Relaxed structures from a DFT study of interstitial H near the interface of pseudomorphic Si on Si0.75Ge0.25(001)

They can include metastable forms and reference structures, such as a clean host or a free molecule. Learned potentials proposed many of the starting structures, and made any amorphous part.

A periodic cell (Ge30HSi210, charge +1), relaxed in HSE06:
241
Lattice="12.287 0 0 0 12.287 0 0 0 32.6992" pbc="T T T"
Si 7.986 0.608 0.695
Si 11.67 1.877 0.701
Si 3.065 3.066 0.72
Si 6.742 4.333 0.699
Ge 10.438 5.529 0.723
Si 1.846 6.75 0.717
Si 5.52 8.004 0.715
Ge 9.204 9.224 0.723
Ge 0.635 10.408 0.7
Si 4.307 11.678 0.726
Ge 0.012 0.03 2.086
Si 3.692 1.231 2.079
Ge 7.377 2.47 2.081
Si 11.07 3.67 2.104
Si 2.428 4.899 2.059
Si 6.163 6.171 2.053
Si 9.842 7.381 2.119
Si 1.243 8.56 2.107
Si 4.902 9.833 2.086
Si 8.548 11.085 2.086
Si 5.519 1.814 3.449
Si 0.608 4.318 3.448
Ge 4.288 5.55 3.426
Si 7.985 6.776 3.425
Si 6.731 10.451 3.45
Si 1.882 0.619 3.456
Si 9.249 3.059 3.465
Si 11.69 7.968 3.465
Si 3.069 9.223 3.454
Ge 10.401 11.678 3.486
Si 6.145 0.005 4.817
Ge 1.22 2.459 4.848
Ge 8.613 4.926 4.832
Si 0.006 6.135 4.835
Si 3.644 7.389 4.819
Si 7.363 8.597 4.766
Si 11.076 9.799 4.806
Si 2.491 11.078 4.801
Si 9.81 1.258 4.874
Ge 4.914 3.66 4.856
Si 7.96 0.648 6.191
Si 11.641 1.843 6.24
Si 6.771 4.291 6.232
Si 10.482 5.514 6.22
Si 1.84 6.743 6.192
Ge 5.532 7.956 6.173
Ge 9.221 9.163 6.17
Ge 0.627 10.464 6.19
Si 4.302 11.725 6.168
Si 3.059 3.077 6.254
Si 1.221 8.575 7.539
Si 0.001 0.029 7.601
Si 3.691 1.236 7.577
Si 7.372 2.462 7.579
Si 11.061 3.684 7.598
Si 2.453 4.922 7.582
Si 6.138 6.105 7.583
Si 9.813 7.312 7.576
Ge 4.928 9.877 7.556
Ge 8.62 11.078 7.57
Si 1.853 0.634 8.936
Si 5.529 1.87 8.927
Si 9.212 3.056 8.944
Si 0.621 4.303 8.948
Si 4.303 5.49 8.936
Si 7.979 6.705 8.921
Ge 11.664 7.985 8.949
Ge 3.035 9.226 8.947
Si 6.776 10.449 8.948
Si 10.475 11.681 8.971
Ge 6.176 0.025 10.313
Si 9.824 1.22 10.303
Si 1.269 2.473 10.294
Si 4.913 3.675 10.319
Si 8.565 4.884 10.29
Si 0.029 6.128 10.322
Ge 3.695 7.331 10.345
Ge 7.385 8.577 10.312
Si 11.056 9.85 10.348
Si 2.399 11.086 10.309
Si 8.029 0.63 11.714
Ge 11.702 1.806 11.669
Si 3.076 3.079 11.685
Si 6.751 4.29 11.679
Ge 10.417 5.555 11.66
Si 1.828 6.729 11.72
Si 5.553 7.939 11.721
Si 9.224 9.241 11.703
Si 0.615 10.432 11.694
Ge 4.262 11.681 11.687
Si 7.394 2.471 13.041
Si 1.254 8.598 13.039
Si 3.646 1.247 13.062
Ge 11.062 3.686 13.089
Si 2.473 4.904 13.066
Si 6.155 6.112 13.074
Si 9.787 7.402 13.055
Ge 4.928 9.796 13.099
Si 8.61 11.066 13.067
Si 0.013 12.238 13.077
Si 1.848 0.568 14.42
Ge 5.531 1.839 14.429
Si 9.182 3.095 14.44
Si 0.657 4.288 14.426
Si 4.307 5.521 14.431
Si 7.981 6.759 14.432
Ge 11.663 8.014 14.413
Si 10.451 11.652 14.419
Si 3.05 9.182 14.457
Si 6.798 10.448 14.457
Ge 9.807 1.219 15.798
Ge 1.244 2.428 15.809
Si 4.923 3.707 15.813
Si 8.598 4.927 15.797
Ge 0.021 6.121 15.821
Si 3.697 7.355 15.799
Si 7.384 8.597 15.799
Si 11.048 9.854 15.818
Si 2.457 11.035 15.795
Si 6.144 12.257 15.819
Si 5.537 7.985 17.149
Si 7.956 0.591 17.19
Si 11.664 1.826 17.19
Si 3.111 3.067 17.178
Si 6.771 4.3 17.153
Si 10.424 5.51 17.179
Si 1.885 6.754 17.186
Si 9.216 9.209 17.164
Si 0.614 10.448 17.157
Si 4.293 11.654 17.155
Si 3.7 1.214 18.518
Si 7.37 2.455 18.517
Si 11.04 3.664 18.519
Si 2.474 4.901 18.523
Si 6.167 6.142 18.498
Si 9.831 7.368 18.52
Si 1.237 8.602 18.508
Si 4.917 9.821 18.514
Si 8.594 11.041 18.529
Si 0 12.273 18.528
Si 0.615 4.261 19.842
Si 4.337 5.497 19.846
Si 1.849 0.605 19.866
Si 5.537 1.83 19.873
Si 9.208 3.06 19.88
Si 7.99 6.758 19.876
Si 11.683 7.991 19.86
Si 3.067 9.217 19.865
Si 6.753 10.433 19.877
Si 10.441 11.663 19.875
Si 9.825 1.219 21.23
Si 1.23 2.441 21.224
Si 4.931 3.671 21.227
Si 8.599 4.911 21.226
Si 12.241 6.1 21.168
Si 3.754 7.364 21.169
Si 7.369 8.596 21.231
Si 11.045 9.819 21.229
Si 2.475 11.059 21.23
Si 6.152 12.28 21.227
Si 1.949 6.445 22.35
Si 7.987 0.611 22.586
Si 11.662 1.862 22.575
Si 3.09 3.025 22.566
Si 6.765 4.292 22.585
Si 10.436 5.527 22.589
Si 5.539 7.976 22.596
Si 9.205 9.222 22.587
Si 0.586 10.528 22.556
Si 4.312 11.669 22.582
H 1.543 7.677 23.269
Si 3.697 1.209 23.943
Si 7.375 2.453 23.938
Si 11.049 3.691 23.938
Si 6.154 6.133 23.937
Si 9.819 7.38 23.928
Si 4.923 9.833 23.93
Si 8.597 11.063 23.942
Si 12.269 0.048 23.953
Si 2.486 4.83 23.96
Si 1.123 8.918 24.171
Si 1.842 0.633 25.294
Si 5.532 1.846 25.291
Si 9.21 3.074 25.293
Si 0.6 4.304 25.29
Si 4.313 5.534 25.29
Si 7.988 6.758 25.295
Si 6.757 10.447 25.295
Si 10.432 11.687 25.299
Si 11.605 7.997 25.353
Si 3.119 9.265 25.352
Si 6.141 0.006 26.646
Si 4.915 3.688 26.645
Si 8.598 4.914 26.645
Si 3.679 7.368 26.649
Si 7.371 8.603 26.642
Si 9.825 1.24 26.654
Si 1.228 2.472 26.652
Si 0.005 6.146 26.656
Si 11.032 9.865 26.682
Si 2.458 11.105 26.68
Si 7.979 0.621 28
Si 11.672 1.854 28.001
Si 3.074 3.084 27.999
Si 6.754 4.303 27.997
Si 10.438 5.529 27.997
Si 1.842 6.768 28.006
Si 5.529 7.988 27.99
Si 9.193 9.227 28.017
Si 0.612 10.457 28.011
Si 4.309 11.696 28.018
Si 6.133 6.145 29.345
Si 9.822 7.373 29.345
Si 4.915 9.831 29.341
Si 0.002 0.015 29.355
Si 3.687 1.25 29.363
Si 7.363 2.461 29.352
Si 11.057 3.693 29.358
Si 2.459 4.923 29.351
Si 1.23 8.612 29.354
Si 8.59 11.074 29.361
Si 1.845 0.624 30.707
Si 5.526 1.856 30.717
Si 9.207 3.073 30.7
Si 0.62 4.31 30.701
Si 4.296 5.538 30.708
Si 7.973 6.763 30.691
Si 11.668 7.987 30.687
Si 3.082 9.217 30.699
Si 6.746 10.451 30.702
Si 10.444 11.688 30.697
Si 8.571 4.916 32.035
Si 0.019 6.16 32.044
Si 7.341 8.598 32.04
Si 11.053 9.832 32.019
Si 2.497 11.069 32.039
Si 6.138 0.004 32.06
Si 9.831 1.236 32.059
Si 1.23 2.468 32.055
Si 4.901 3.697 32.066
Si 3.683 7.378 32.066

A periodic cell (Ge30HSi210, net moment 1 μB), relaxed in HSE06:
241
Lattice="12.287 0 0 0 12.287 0 0 0 32.6992" pbc="T T T"
Si 7.986 0.602 0.686
Si 11.669 1.871 0.692
Si 3.063 3.059 0.711
Si 6.739 4.326 0.689
Ge 10.439 5.524 0.715
Si 1.845 6.746 0.708
Si 5.519 8 0.706
Ge 9.203 9.219 0.712
Ge 0.634 10.403 0.689
Si 4.308 11.671 0.714
Si 6.162 6.166 2.044
Ge 0.013 0.025 2.078
Si 3.693 1.226 2.07
Ge 7.377 2.465 2.073
Si 11.071 3.665 2.097
Si 2.427 4.895 2.05
Si 9.841 7.377 2.111
Si 1.242 8.556 2.1
Si 4.901 9.829 2.079
Si 8.548 11.08 2.079
Si 1.883 0.615 3.449
Si 5.519 1.812 3.443
Si 0.608 4.315 3.442
Ge 4.287 5.548 3.419
Si 7.984 6.773 3.418
Si 3.068 9.22 3.448
Si 6.731 10.449 3.444
Si 9.249 3.057 3.459
Si 11.689 7.966 3.458
Ge 10.401 11.676 3.48
Si 6.145 0.003 4.813
Ge 1.222 2.457 4.844
Ge 8.614 4.924 4.827
Si 0.006 6.134 4.83
Si 3.644 7.388 4.814
Si 7.363 8.595 4.761
Si 11.076 9.798 4.801
Si 2.492 11.077 4.797
Si 9.81 1.257 4.869
Ge 4.915 3.659 4.851
Si 7.96 0.649 6.188
Si 11.641 1.843 6.237
Si 6.771 4.291 6.229
Si 10.482 5.514 6.217
Si 1.84 6.744 6.189
Ge 5.531 7.956 6.17
Ge 9.221 9.163 6.167
Ge 0.627 10.465 6.187
Si 4.302 11.726 6.165
Si 3.06 3.077 6.252
Si 1.222 8.577 7.538
Si 0.002 0.03 7.6
Si 3.692 1.237 7.577
Si 7.373 2.463 7.577
Si 11.062 3.685 7.596
Si 2.454 4.923 7.58
Si 6.139 6.106 7.581
Si 9.814 7.313 7.575
Ge 4.929 9.878 7.555
Ge 8.621 11.079 7.569
Si 1.853 0.637 8.937
Si 5.53 1.873 8.928
Si 9.213 3.059 8.944
Si 0.623 4.305 8.949
Si 4.304 5.493 8.936
Si 7.98 6.708 8.921
Ge 11.665 7.988 8.95
Ge 3.036 9.229 8.948
Si 6.777 10.453 8.949
Si 10.476 11.684 8.972
Ge 6.178 0.03 10.316
Si 9.825 1.224 10.306
Si 1.27 2.477 10.297
Si 4.915 3.679 10.321
Si 8.567 4.888 10.292
Si 0.031 6.132 10.323
Ge 3.697 7.335 10.347
Ge 7.387 8.582 10.314
Si 11.058 9.854 10.35
Si 2.401 11.09 10.312
Si 8.031 0.636 11.718
Ge 11.702 1.812 11.674
Si 3.077 3.084 11.689
Si 6.753 4.297 11.682
Ge 10.419 5.56 11.663
Si 1.829 6.734 11.723
Si 5.555 7.946 11.724
Si 9.226 9.247 11.707
Si 0.616 10.438 11.698
Ge 4.263 11.687 11.692
Si 7.395 2.48 13.047
Si 1.256 8.604 13.043
Si 3.648 1.254 13.07
Ge 11.061 3.693 13.096
Si 2.475 4.91 13.07
Si 6.157 6.12 13.078
Si 9.792 7.408 13.059
Ge 4.93 9.803 13.105
Si 8.614 11.074 13.073
Si 0.015 12.245 13.084
Si 1.849 0.577 14.429
Ge 5.534 1.848 14.439
Si 0.658 4.296 14.432
Si 4.308 5.532 14.435
Si 7.986 6.766 14.437
Ge 11.666 8.021 14.42
Si 10.454 11.662 14.428
Si 9.18 3.106 14.451
Si 3.052 9.19 14.464
Si 6.802 10.455 14.463
Ge 9.81 1.233 15.809
Ge 1.247 2.439 15.82
Si 4.924 3.721 15.82
Si 8.597 4.94 15.812
Ge 0.023 6.128 15.829
Si 3.698 7.363 15.808
Si 7.391 8.603 15.805
Si 11.053 9.864 15.826
Si 2.46 11.043 15.803
Si 6.15 12.264 15.828
Si 7.96 0.599 17.202
Si 11.665 1.847 17.203
Si 3.113 3.087 17.188
Si 6.764 4.318 17.169
Si 10.427 5.522 17.191
Si 1.886 6.762 17.197
Si 5.545 7.991 17.153
Si 9.223 9.217 17.174
Si 0.618 10.455 17.167
Si 4.298 11.662 17.162
Si 0.002 0.001 18.53
Si 3.707 1.23 18.517
Si 7.368 2.467 18.523
Si 11.051 3.688 18.541
Si 2.473 4.915 18.543
Si 6.15 6.155 18.524
Si 9.838 7.381 18.535
Si 1.239 8.609 18.52
Si 4.928 9.825 18.514
Si 8.607 11.047 18.543
Si 1.85 0.631 19.857
Si 5.537 1.844 19.883
Si 9.207 3.072 19.882
Si 0.616 4.301 19.878
Si 4.314 5.533 19.886
Si 7.992 6.766 19.882
Si 11.691 7.994 19.886
Si 3.086 9.209 19.86
Si 6.761 10.441 19.885
Si 10.457 11.671 19.893
Si 6.158 0.003 21.233
Si 9.826 1.232 21.23
Si 1.232 2.46 21.23
Si 4.918 3.686 21.234
Si 8.598 4.917 21.232
Si 0.001 6.14 21.229
Si 3.691 7.375 21.233
Si 7.378 8.603 21.238
Si 2.495 11.073 21.175
Si 11.076 9.833 21.25
Si 7.992 0.614 22.585
Si 11.661 1.866 22.573
Si 3.075 3.068 22.582
Si 6.758 4.299 22.586
Si 10.441 5.536 22.581
Si 1.847 6.734 22.576
Si 5.532 7.986 22.587
Si 9.224 9.22 22.592
Si 4.306 11.673 22.566
Si 0.74 10.487 22.668
H 1.998 10.916 23.642
Si 3.672 1.219 23.927
Si 7.367 2.454 23.935
Si 11.051 3.698 23.937
Si 2.458 4.903 23.937
Si 6.138 6.139 23.936
Si 9.819 7.37 23.937
Si 4.898 9.826 23.928
Si 8.588 11.057 23.94
Si 12.244 0.049 23.954
Si 1.223 8.54 23.954
Si 1.822 0.626 25.286
Si 5.518 1.836 25.279
Si 9.209 3.07 25.286
Si 0.611 4.303 25.288
Si 4.298 5.524 25.288
Si 7.979 6.753 25.287
Si 11.654 7.974 25.295
Si 3.061 9.198 25.285
Si 6.741 10.438 25.282
Si 10.419 11.675 25.297
Si 9.821 1.235 26.648
Si 1.229 2.467 26.646
Si 4.911 3.679 26.633
Si 8.595 4.91 26.639
Si 12.283 6.139 26.646
Si 3.69 7.367 26.64
Si 7.368 8.599 26.634
Si 11.055 9.83 26.638
Si 2.444 11.057 26.622
Si 6.134 12.284 26.633
Si 7.973 0.613 27.989
Si 11.671 1.848 27.993
Si 3.072 3.078 27.992
Si 6.75 4.293 27.988
Si 10.437 5.521 27.991
Si 1.844 6.759 27.988
Si 5.53 7.979 27.986
Si 9.21 9.216 27.985
Si 0.613 10.445 27.985
Si 4.287 11.671 27.98
Si 0.001 0.001 29.336
Si 3.681 1.229 29.338
Si 7.36 2.453 29.343
Si 2.458 4.92 29.341
Si 6.135 6.136 29.338
Si 9.82 7.368 29.333
Si 1.23 8.603 29.336
Si 4.912 9.825 29.326
Si 8.595 11.06 29.338
Si 11.053 3.685 29.351
Si 1.842 0.614 30.691
Si 5.519 1.841 30.7
Si 9.204 3.065 30.693
Si 0.619 4.303 30.691
Si 4.294 5.532 30.7
Si 7.974 6.756 30.682
Si 11.668 7.98 30.674
Si 3.08 9.209 30.686
Si 6.748 10.445 30.683
Si 10.444 11.679 30.682
Si 9.831 1.227 32.048
Si 1.229 2.459 32.043
Si 8.571 4.91 32.028
Si 0.018 6.154 32.033
Si 7.338 8.593 32.028
Si 11.053 9.825 32.007
Si 2.496 11.061 32.027
Si 6.14 12.282 32.046
Si 4.898 3.686 32.053
Si 3.682 7.373 32.056

A periodic cell (Ge60HSi420, charge +1), relaxed in HSE06:
481
Lattice="12.287 12.287 0 -12.287 12.287 0 0 0 32.6992" pbc="T T T"
Si -0.617 1.873 0.693
Ge -1.848 5.525 0.716
Si 1.845 6.746 0.709
Si -6.769 7.999 0.708
Si 5.517 8 0.708
Ge -3.084 9.218 0.717
Ge 9.203 9.22 0.716
Ge 0.634 10.404 0.692
Si -7.979 11.672 0.717
Si 4.307 11.673 0.718
Si -4.301 12.89 0.689
Si 7.987 12.891 0.687
Si -0.618 14.158 0.694
Si -9.223 15.347 0.712
Si 3.064 15.347 0.712
Si -5.549 16.614 0.691
Si 6.74 16.615 0.69
Ge -1.85 17.812 0.717
Si 1.845 19.033 0.711
Ge 0.634 22.691 0.692
Si -6.125 6.166 2.046
Si 6.161 6.167 2.046
Ge 0.012 0.027 2.079
Si -1.217 3.667 2.097
Si 2.427 4.895 2.051
Si -2.446 7.376 2.114
Si 1.242 8.557 2.1
Si -7.386 9.829 2.08
Si 4.901 9.829 2.08
Si -3.74 11.08 2.08
Si 8.547 11.082 2.08
Ge 0.012 12.313 2.08
Si -8.595 13.514 2.071
Si 3.692 13.514 2.072
Ge -4.911 14.753 2.074
Ge 7.377 14.753 2.074
Si -1.217 15.953 2.098
Si 2.427 17.182 2.052
Si -2.446 19.664 2.113
Si 1.242 20.844 2.101
Si 0.608 4.316 3.442
Ge 4.287 5.548 3.42
Si -4.303 6.773 3.42
Si -9.219 9.221 3.449
Si 3.068 9.221 3.449
Si -5.557 10.449 3.445
Si 6.73 10.449 3.444
Si -6.769 14.099 3.444
Si 5.519 14.099 3.444
Si 0.608 16.602 3.442
Ge 4.287 17.835 3.421
Si -4.304 19.061 3.419
Si -3.038 3.058 3.46
Si -0.598 7.967 3.459
Ge -1.887 11.676 3.481
Ge 10.4 11.677 3.481
Si -10.405 12.903 3.45
Si 1.882 12.903 3.451
Si -3.039 15.345 3.46
Si -0.599 20.254 3.46
Ge 1.22 2.458 4.843
Ge -3.675 4.924 4.828
Si 0.005 6.134 4.83
Si 3.643 7.388 4.814
Si -4.925 8.596 4.762
Si 7.362 8.596 4.761
Si -1.211 9.798 4.801
Si -9.797 11.077 4.797
Si 2.491 11.077 4.797
Si -6.143 12.29 4.812
Si 6.144 12.29 4.813
Ge 1.22 14.745 4.843
Ge -3.675 17.211 4.827
Si 0.005 18.421 4.83
Si 3.644 19.675 4.814
Si -1.212 22.086 4.801
Si -2.478 13.544 4.869
Si 9.809 13.544 4.869
Ge -7.373 15.946 4.851
Ge 4.914 15.946 4.851
Si -0.647 1.844 6.237
Si -1.806 5.515 6.217
Si 1.839 6.744 6.189
Ge -6.756 7.956 6.169
Ge 5.53 7.957 6.169
Ge -3.067 9.163 6.167
Ge 0.626 10.465 6.187
Si -7.986 11.726 6.164
Si 4.301 11.725 6.165
Si -4.328 12.936 6.187
Si 7.959 12.936 6.187
Si -0.647 14.131 6.237
Si -5.517 16.579 6.228
Si 6.77 16.578 6.229
Si -1.806 17.803 6.216
Si 1.839 19.031 6.189
Ge -3.067 21.451 6.166
Ge 0.626 22.752 6.186
Si 3.058 3.078 6.251
Si 3.058 15.364 6.251
Si 1.221 8.577 7.536
Si 1.22 20.864 7.536
Si -0.001 0.03 7.598
Si -1.227 3.685 7.595
Si 2.452 4.923 7.579
Si -2.474 7.313 7.574
Ge -7.359 9.878 7.553
Ge 4.927 9.878 7.554
Ge -3.667 11.079 7.567
Ge 8.619 11.079 7.568
Si 0 12.318 7.598
Si -8.597 13.524 7.575
Si 3.69 13.524 7.575
Si 7.371 14.75 7.576
Si -4.916 14.751 7.575
Si -1.227 15.973 7.594
Si 2.452 17.21 7.579
Si -6.15 18.394 7.58
Si 6.137 18.394 7.581
Si -2.474 19.601 7.573
Si 0.621 4.306 8.947
Si 4.302 5.494 8.934
Si -4.309 6.708 8.92
Ge -0.624 7.989 8.948
Ge 3.034 9.229 8.947
Si -5.512 10.453 8.947
Si 6.774 10.452 8.947
Si -10.436 12.924 8.934
Si 1.85 12.924 8.935
Si -6.759 14.161 8.925
Si 5.527 14.16 8.926
Si -3.076 15.347 8.942
Si 9.21 15.346 8.943
Si 0.621 16.593 8.947
Si 4.302 17.78 8.934
Si -4.309 18.996 8.919
Ge -0.624 20.276 8.948
Ge 3.034 21.517 8.945
Si -1.813 11.685 8.97
Si 10.473 11.684 8.97
Si 1.268 2.476 10.293
Si -3.722 4.888 10.29
Si 0.029 6.132 10.32
Ge 3.694 7.335 10.345
Ge -4.902 8.582 10.312
Ge 7.384 8.582 10.312
Si -1.23 9.855 10.347
Si -9.89 11.09 10.308
Si 2.397 11.09 10.309
Ge -6.111 12.317 10.312
Ge 6.175 12.315 10.314
Si -2.464 13.512 10.302
Si 9.822 13.511 10.304
Si 1.267 14.764 10.294
Si -7.374 15.966 10.318
Si 4.912 15.966 10.319
Si -3.722 17.177 10.288
Si 0.028 18.419 10.32
Ge 3.694 19.622 10.343
Si -1.232 22.142 10.348
Ge -0.586 1.812 11.669
Si 3.074 3.085 11.685
Ge -1.87 5.56 11.66
Si 1.827 6.734 11.721
Si -6.735 7.945 11.721
Si 5.551 7.945 11.723
Si -3.062 9.248 11.704
Si 9.223 9.248 11.706
Si 0.614 10.438 11.696
Ge -8.027 11.689 11.687
Ge 4.26 11.687 11.689
Si -4.258 12.924 11.713
Si 8.027 12.922 11.716
Ge -0.587 14.1 11.671
Si 3.074 15.371 11.686
Si -5.536 16.586 11.677
Si 6.751 16.582 11.68
Ge -1.871 17.849 11.66
Si 1.827 19.022 11.719
Si 0.613 22.726 11.695
Si 1.253 8.604 13.041
Si -4.892 14.769 13.039
Si 7.392 14.764 13.043
Si 1.252 20.891 13.038
Ge -1.223 3.692 13.09
Si 2.473 4.91 13.067
Si -2.497 7.408 13.054
Ge -7.36 9.804 13.098
Ge 4.926 9.802 13.101
Si -3.674 11.076 13.068
Si 8.61 11.074 13.072
Si 0.012 12.246 13.08
Si -8.643 13.541 13.064
Si 3.643 13.54 13.065
Ge -1.228 15.981 13.092
Si 2.472 17.197 13.065
Si -6.134 18.405 13.076
Si 6.155 18.405 13.074
Si -2.501 19.695 13.056
Si 0.012 24.533 13.08
Si 0.657 4.297 14.43
Si 4.305 5.53 14.435
Si -4.304 6.764 14.43
Ge -0.624 8.021 14.418
Si -1.835 11.664 14.425
Si 10.451 11.663 14.426
Si -10.442 12.866 14.425
Si 1.846 12.863 14.427
Ge -6.757 14.144 14.426
Ge 5.528 14.133 14.434
Si -3.109 15.393 14.446
Si 9.184 15.386 14.44
Si 0.656 16.583 14.428
Si 4.305 17.815 14.431
Si -4.307 19.053 14.436
Ge -0.625 20.309 14.415
Si 3.048 9.19 14.462
Si -5.488 10.458 14.453
Si 6.796 10.454 14.46
Si 3.048 21.479 14.457
Ge 1.244 2.44 15.818
Si -3.682 4.933 15.794
Ge 0.024 6.13 15.826
Si 3.694 7.363 15.805
Si -4.896 8.606 15.792
Si 7.382 8.603 15.802
Si -1.237 9.864 15.822
Si -9.832 11.043 15.797
Si 2.455 11.043 15.801
Si -6.136 12.275 15.808
Si 6.142 12.264 15.823
Ge -2.477 13.522 15.806
Ge 9.809 13.519 15.81
Ge 1.242 14.726 15.816
Si -7.368 16.006 15.821
Si 4.919 16.004 15.818
Si -3.696 17.223 15.806
Ge 0.016 18.415 15.822
Si 3.696 19.651 15.797
Si -1.241 22.149 15.823
Si -6.744 7.995 17.137
Si -7.989 11.684 17.139
Si 6.778 16.589 17.147
Si -0.621 1.846 17.205
Si -1.86 5.515 17.181
Si 1.885 6.765 17.197
Si 5.535 7.994 17.154
Si -3.069 9.216 17.166
Si 9.214 9.217 17.168
Si 0.614 10.454 17.166
Si 4.292 11.661 17.161
Si -4.332 12.892 17.191
Si 7.952 12.886 17.194
Si -0.621 14.132 17.204
Si -9.181 15.372 17.191
Si 3.107 15.366 17.189
Si -5.527 16.605 17.168
Si -1.866 17.804 17.184
Si 1.884 19.051 17.185
Si 0.611 22.745 17.165
Si -1.235 3.688 18.541
Si 2.469 4.917 18.542
Si -6.101 6.153 18.484
Si 6.142 6.156 18.52
Si -2.445 7.375 18.518
Si 1.238 8.611 18.523
Si 4.913 9.826 18.519
Si -7.342 9.853 18.481
Si 8.592 11.049 18.532
Si -3.684 11.055 18.526
Si 0.002 12.285 18.533
Si 12.286 12.286 18.536
Si -8.589 13.514 18.523
Si 3.697 13.51 18.524
Si -4.922 14.753 18.521
Si 7.368 14.75 18.524
Si -1.24 15.974 18.539
Si 2.46 17.205 18.531
Si -2.461 19.66 18.522
Si 1.229 20.89 18.512
Si -9.208 9.288 19.817
Si 4.355 17.771 19.823
Si 0.615 4.306 19.881
Si 4.309 5.536 19.886
Si -4.283 6.762 19.872
Si -0.604 7.987 19.872
Si 3.076 9.22 19.879
Si 6.751 10.439 19.88
Si -5.523 10.451 19.876
Si -1.842 11.669 19.88
Si 10.437 11.672 19.878
Si -10.442 12.91 19.875
Si 1.849 12.9 19.875
Si -6.756 14.134 19.881
Si 5.532 14.127 19.881
Si -3.083 15.353 19.885
Si 9.21 15.355 19.883
Si 0.616 16.577 19.883
Si -4.305 19.052 19.879
Si -0.618 20.287 19.873
Si 4.001 19.769 20.999
Si 1.225 2.461 21.231
Si -3.682 4.916 21.228
Si 0.004 6.148 21.231
Si 3.685 7.377 21.233
Si -4.865 8.618 21.218
Si 7.364 8.6 21.235
Si -1.212 9.831 21.226
Si -9.823 11.075 21.241
Si 2.466 11.062 21.232
Si -6.138 12.292 21.229
Si 6.147 12.285 21.233
Si -2.463 13.51 21.232
Si 9.825 13.513 21.233
Si 1.222 14.734 21.232
Si -7.381 15.973 21.233
Si 4.927 15.968 21.244
Si -3.722 17.194 21.227
Si -0.089 18.404 21.209
Si -1.243 22.118 21.232
H 2.76 19.349 21.901
Si -0.618 1.844 22.58
Si 3.064 3.076 22.583
Si -1.84 5.53 22.581
Si 1.843 6.762 22.584
Si -6.672 8.017 22.612
Si 5.524 7.987 22.587
Si -3.043 9.224 22.589
Si 9.205 9.215 22.587
Si 0.623 10.447 22.582
Si -7.98 11.687 22.584
Si 4.304 11.675 22.584
Si -4.3 12.898 22.588
Si 7.987 12.897 22.585
Si -0.621 14.123 22.584
Si 3.065 15.351 22.574
Si -5.548 16.582 22.591
Si 6.77 16.583 22.585
Si -1.899 17.798 22.598
Si 0.602 22.739 22.572
Si 1.526 18.943 22.819
Si -0.004 0.005 23.936
Si -1.23 3.687 23.934
Si 2.453 4.918 23.935
Si 6.134 6.143 23.938
Si -2.455 7.369 23.935
Si 1.228 8.603 23.935
Si -7.376 9.846 23.936
Si 4.913 9.831 23.936
Si -3.685 11.058 23.939
Si 8.597 11.058 23.941
Si -0.003 12.284 23.936
Si -8.605 13.524 23.937
Si 3.685 13.515 23.937
Si -4.921 14.74 23.937
Si 7.375 14.738 23.938
Si -1.244 15.96 23.939
Si 6.148 18.417 23.937
Si -2.478 19.659 23.941
Si 2.448 17.137 23.998
Si 1.181 20.941 23.998
Si -3.071 3.071 25.287
Si 0.612 4.303 25.286
Si 4.294 5.529 25.288
Si -4.298 6.757 25.29
Si -0.615 7.986 25.288
Si -9.209 9.215 25.297
Si 3.07 9.217 25.286
Si -5.529 10.444 25.292
Si 6.753 10.443 25.289
Si -1.844 11.672 25.293
Si 10.44 11.675 25.29
Si -10.447 12.905 25.285
Si 1.839 12.901 25.286
Si -6.762 14.129 25.289
Si 5.528 14.13 25.285
Si -3.084 15.35 25.295
Si 0.579 16.563 25.324
Si 4.302 17.824 25.298
Si -4.314 19.041 25.294
Si -0.659 20.275 25.324
Si 1.226 2.462 26.639
Si -3.689 4.91 26.64
Si -0.003 6.144 26.64
Si 3.681 7.373 26.635
Si -4.916 8.598 26.639
Si 7.365 8.601 26.641
Si -1.23 9.828 26.64
Si -9.833 11.066 26.639
Si 2.456 11.059 26.637
Si -6.15 12.287 26.64
Si 6.138 12.287 26.638
Si -2.462 13.512 26.647
Si 9.828 13.518 26.643
Si -7.376 15.973 26.637
Si 4.914 15.969 26.638
Si -3.695 17.197 26.642
Si 3.681 19.66 26.647
Si 1.22 14.726 26.66
Si -0.012 18.428 26.657
Si -1.248 22.13 26.661
Si -0.614 1.847 27.992
Si 3.071 3.073 27.989
Si -1.847 5.526 27.989
Si 1.841 6.76 27.988
Si -6.757 7.984 27.988
Si 5.523 7.983 27.986
Si -3.073 9.216 27.991
Si 9.199 9.219 28.003
Si 0.615 10.444 27.987
Si -7.991 11.674 27.993
Si 4.296 11.674 27.99
Si -4.309 12.898 27.993
Si 7.98 12.902 27.989
Si -0.624 14.124 28.006
Si 3.071 15.361 27.992
Si -5.538 16.583 27.993
Si 6.753 16.585 27.991
Si -1.858 17.809 28
Si 1.838 19.047 27.996
Si 0.614 22.732 27.991
Si 0.003 0.004 29.339
Si -1.231 3.688 29.348
Si 2.457 4.918 29.337
Si 6.131 6.14 29.338
Si -2.465 7.368 29.336
Si 1.231 8.603 29.338
Si -7.373 9.826 29.335
Si 4.913 9.826 29.332
Si -3.69 11.059 29.344
Si 8.591 11.066 29.348
Si 0.001 12.281 29.345
Si -8.604 13.52 29.343
Si 3.685 13.518 29.344
Si -4.925 14.74 29.344
Si 7.364 14.741 29.343
Si 2.457 17.203 29.342
Si 6.133 18.426 29.34
Si -2.47 19.656 29.342
Si 1.229 20.892 29.343
Si -1.234 15.971 29.355
Si 0.62 4.305 30.691
Si 4.292 5.53 30.699
Si -4.313 6.758 30.684
Si -0.618 7.981 30.677
Si -9.207 9.21 30.691
Si 3.08 9.21 30.689
Si -5.537 10.444 30.69
Si 6.746 10.446 30.692
Si -1.844 11.676 30.69
Si 10.445 11.681 30.686
Si -10.443 12.903 30.695
Si 1.843 12.901 30.695
Si -6.765 14.13 30.703
Si 5.523 14.131 30.703
Si -3.084 15.352 30.697
Si 9.207 15.355 30.692
Si 0.618 16.59 30.695
Si 4.293 17.818 30.701
Si -4.318 19.044 30.687
Si -0.62 20.268 30.68
Si 1.23 2.461 32.044
Si -3.716 4.911 32.027
Si 0.019 6.154 32.034
Si -4.948 8.593 32.032
Si 7.338 8.595 32.033
Si -1.234 9.822 32.012
Si -9.791 11.063 32.031
Si 2.496 11.062 32.03
Si -6.146 12.283 32.049
Si 9.832 13.517 32.049
Si 1.23 14.746 32.046
Si -3.718 17.198 32.029
Si 0.018 18.441 32.037
Si -1.235 22.114 32.01
Si 3.682 7.372 32.056
Si 6.139 12.285 32.051
Si -2.456 13.514 32.051
Si -7.388 15.975 32.054
Si 4.9 15.974 32.055
Si 3.682 19.659 32.059
